DFT results

Crystal  Symmetry  Theory  Computed band gap [eV]
SrTaO3F  Cmc21, orthorhombic  HSE06  5.47
Sb2BrClF4  Pm, monoclinic  r2SCAN  4.41